Computed values

Task: estimate the binary-encounter-Bethe (BEB) theory on Hartree-Fock orbitals with an ωB97M-V threshold result for gaseous MnI(CO)3 (name: tricarbonyliodomanganese) (remark: not checked against measurements; its ionization threshold is unsure; a ground state's spin is unsure).
Answer: ionization rate constant K_iz for Maxwellian electrons at T_e = 2 eV 6.4e-16 m³/s

Task: estimate the r2SCAN result for a Zn atom (bonded to 4 O; 3.52 Å from the defect) at an O vacancy (charge 0; the missing O was bonded to 2 In and 2 Ga; nearest metals Ga at 1.6 Å, In at 2.0 Å, In at 2.2 Å, Ga at 2.2 Å and Zn at 3.5 Å) in amorphous In-Ga-Zn-O (In:Ga:Zn = 2:3:1) (remark: not checked against measurements; a learned potential made the glass; with the core hole its sign may differ).
Answer: initial-state Zn 1s core-level binding energy shift relative to the Zn average in the defect-free film -0.11 eV and Zn 1s BE shift (initial state only, same atom, defective minus pristine) 0.03 eV

Q: What does rev-vdW-DF2//r2SCAN+rVV10 give for the etch step *TaF2 + *F → TaF3(g) (the Ta is an adatom, and takes F from the terrace) on Ta(110) with its terrace covered by 3.3 F per nm² (in-plane supercell area: 1.23 nm2) (remark: not checked against measurements)?
A: The forward activation energy is 0.99 eV and the reverse reaction barrier with an intermediate as the initial state is 0.21 eV.

Task: estimate the HSE06 result for a three-N-backbonded Si dangling bond plus SH near the interface between Si₃N₄ and the polar faces of GaN (Si₃N₄/GaN interface #2 (N-polar, (0001̄)), 5.1 Å on the amorphous Si₃N₄ side) (remark: one site in one model; a lower structure may be missing; the passivant also bonds to other atoms; its rebonding leaves an atom further out short of a bond; its depth differs with its charge; this method missed its lab check).
Answer: +2/0 trap level above the GaN valence band edge 1.84 eV

Q: What does ωB97M-V//r2SCAN+rVV10 give for the ligand transfer F* + AlH(CH3)2 → H* + AlF(CH3)2, which hands H to a top Li atom (originally bonded to 5 F) on LiF(100) facet (in-plane supercell area: 1.18 nm2) (remark: r2SCAN+rVV10 missed its lab check on barriers; no saddle was found; the ligand ends on another atom)?
A: The E_a from the adsorbed state is 1.93 eV.

Task: estimate the HSE06 result for Os on In's site in bixbyite In2O3 [Ia-3] (on the In site with 6 O neighbours at a mean 2.18 Å, net spin 2 μB at charge +3 and 3 μB at charge +2, in a metastable form at charge +3) (remark: the host itself traps this carrier about as well).
Answer: charge-state transition level (+3/+2) referenced to the VBM 0.32 eV and charge-state transition level (+3/+2) under the CBM 2.29 eV

Q: What does HSE06 give for the C-for-Si substitution in the near-interface region of the SiO₂/4H-SiC(112̄0) stack (depth 0.9 Å on the 4H-SiC side of interface 1, 3C+1O coordination) (remark: one site in one model; one charge is only metastable; this method missed its lab check; includes rebonding)?
A: The fixed-geometry -2 → -1 level above the valence-band edge of 4H-SiC is 2.42 eV, the E(q = -1, geometry of q = -2) − E(q = -1, relaxed geometry) is 1.00 eV and the ΔQ between the relaxed geometries of charge states -1 and -2 is 1.7 amu^½ Å.

Task: estimate the HSE06 result for a threefold-coordinated Ge atom with one dangling bond and three O neighbours, near the interface between GeO₂ and Ge(001) (3.7 Å into the amorphous GeO2 from interface 2, total charge 0, reaction: Ge-H + NH3 → Ge-NH2 + H2) (remark: one path at one site in one model; the bonds that change differ from those named; not checked against measurements).
Answer: IS energy vs. isolated neutral passivated site + NH₃(g) 0.36 eV and transition-state energy relative to the isolated neutral passivated site and gas-phase NH₃ 1.64 eV

Q: What does r2SCAN ΔSCF on r2SCAN+rVV10 geometries give for a surface Ta atom (bonded to 5 N, and to C of the adsorbate; 0.6 Å below the adsorbate-free surface's top heavy atom; one of 2 alike) beside intact adsorbed CoCp2 on bare cubic TaN(100), distorted (coverage 0.65 per nm²) (remark: its lab check passed, but had no case like this; the thin slab distorts; the surface is metastable, as it has a lower form; partly dissociated, with a bond stretched by over 18%; the slab is probably too thin, so it may be 0.4 eV off)?
A: The Ta 4f7/2 core-level shift with respect to the substrate line is -0.20 eV, the Ta 4f7/2 initial-state shift vs. the substrate line is -0.28 eV and the screening component of the substrate-referenced tantalum 4f7/2 binding-energy shift is 0.08 eV.

Task: estimate the HSE06-D3(BJ)//r2SCAN+rVV10 result for the reaction N-H* + ZrCl4 → N-ZrCl3* + HCl (first ligand exchange) on AlN(10-10), with one NH2 on each top Al and one H on each top N (0.93 nm² cell).
Answer: theoretical E_LUMO − E_HOMO of the thin slab before the step (surface states counted) 4.92 eV, slab HOMO energy vs. vacuum before reaction -5.92 eV and E_LUMO − E_vac of the slab before reaction -1.00 eV

Q: What does DD-r2SCAN give for an O vacancy defect paired with an O vacancy defect in alpha-quartz silica (M_tot = 0 μ_B at q = +2, M_tot = 1 μ_B at q = +1) (remark: one charge is never the lowest (negative U); an unsure charge correction; other motions may carry the capture; the carrier changes its orbital on the way; such barriers missed their lab check, and real ones can be far lower)?
A: The ΔE_b for e⁻ capture (Marcus), initial charge state +2 is 1.81 eV.

Task: estimate the r2SCAN+rVV10 result for the reaction Si-O + HCl → Si-Cl + H-O of one molecule with one Si-O bond in non-crystalline SiOCN with 11 atom % H (represented by Si₄₀O₄₀N₁₈C₁₀H₁₄) (one 1.6 Å bond taken as typical, in a 142° Si–O–Si linkage with 4 O on the attacked Si and 2 Si on the leaving-group O, on reaching the transition state) (remark: the glass is a bond-switching model; the attacked bond doesn't fully break).
Answer: imaginary frequency ν‡ with the rest of the glass network frozen 212 cm^-1, distance between the attacked Si and the leaving O 1.79 Å, interatomic distance from the attacked Si center to the Cl of the reacting molecule 2.30 Å, separation between the incoming molecule's Cl and the transferred H 2.09 Å and separation between the departing oxygen and the hydrogen being transferred 1.01 Å

Q: What does r2SCAN+rVV10 give for the etch step (*Si)2(*SiCl)SiCl + Cl(g) → Si-Cl-Si, with the radical bridging the two atoms whose bond has parted (Cl• breaking the Si-Si dimer bond; doped with P; P in place of a subsurface Si, two bonds from the site) on Si(100)-(2×1), with one Cl on each dimer atom (1.18 nm² cell) (remark: not checked against measurements; a structure isn't fully relaxed; without the halogen atom's spin-orbit coupling)?
A: The ΔE from the separated reactants to the product is -1.29 eV.

Task: estimate the r2SCAN+rVV10 result for the reaction La(CF3COO)* + Cl* + CF3COOH(g) → La(CF3COO)2* + HCl(g) at a top La atom (originally bonded to 8 Cl) on LaCl₃(101̄0) facet (in-plane supercell area: 1.96 nm2) (remark: not checked against measurements).
Answer: ΔE_uptake of the ligand -0.23 eV

Task: estimate the ωB97M-V/SMD//B3LYP-D4 result for Si–O bond cleavage in Si(OSiH₃)F₂-OSiH₃ (a cluster model of SiO₂) by OH⁻ in aqueous solution (6 additional explicit water molecules, 1 M etchant, associative mechanism) (remark: this method missed its lab check).
Answer: relative free energy ΔG of the adduct INT3 at 25 °C with the separated reactants as reference 8.9 kJ mol⁻¹, ΔG‡ of TS4 (H transfer) measured from the separated reactants at 25 °C 11.3 kJ mol⁻¹, ΔG for forming the fourth intermediate, an adduct, from the isolated reactants at 25 °C 0.6 kJ mol⁻¹, free energy of intermediate 5 (adduct) at 25 °C with respect to the separated reactants 0.4 kJ mol⁻¹ and Gibbs free energy of the product complex relative to the separated reactants at 25 °C -42.6 kJ mol⁻¹

Task: estimate the HSE06 ΔSCF result for an N atom (bonded to 3 Si at 1.71 to 1.73 Å; 3.4 Å from the defect's centre; 1.9 Å into the amorphous Si4O5N2 from the interface) at an N dangling bond (backed by two Si) with added F (charge 0; 5.0 Å into the amorphous Si4O5N2 from the interface) in a stack of Si₄O₅N₂/Si(001) (remark: atoms' shifts narrowly missed their lab check; one small model of the interface).
Answer: core-level shift (CLS) of N 1s from its mean binding energy inside the pristine (defect-free) amorphous Si₄O₅N₂ 0.05 eV